Substitutional Ta on the Hf site in HfZrC [Pmn21] (1 in 8) was studied in DFT (LDA), where its substitution energy equals 0.13 eV.
The (010) surface of YScInN3 [Imm2] (9.5 Å film) was studied in DFT-PBE, where its electron affinity χ equals 2.61 eV.
A B substitutional in a sheet of C (3.12% B) was studied in DFT-PBE, where its vertical distance between the top and bottom atoms equals 0.000 Å, its average distance from the dopant site to its 3 nearest neighbors equals 1.494 Å and its change in the in-plane area per atom equals 1.046 %.
the Hg2P3Cl (001) surface [C2/c] (15.0 Å film) was studied in DFT-PBE (remark: doubtful: a missing or small moment may come from starting with too little spin, or none), where its E_vac − E_F equals 5.06 eV.